| Formula | Case | Functional | Remark | Result |
|---|---|---|---|---|
| clean Pt(111) | Cl atom (in AlCl2; bonded to Al) of the adsorbed product of the step AlCl3 → AlCl2* + Cl*, areal coverage of 0.94 per square nanometer | r2SCAN+rVV10 | the program warned about the relaxation's electronic state; the product may have lower forms | Cl–Al bond length 2.09 Å; height above the topmost non-hydrogen atom of the adsorbate-free surface 3.7 Å |
| pristine TiN (100) facet | Cl atom (bonded to Al, and to Ti of the surface; one of 2 alike) of intact adsorbed AlMeCl2, areal coverage of 0.86 per square nanometer | r2SCAN+rVV10 | - | Cl–Al bond length 2.20 Å; d(Cl–Ti_surf) 2.65 Å; height above the topmost non-hydrogen atom of the adsorbate-free surface 2.5 Å |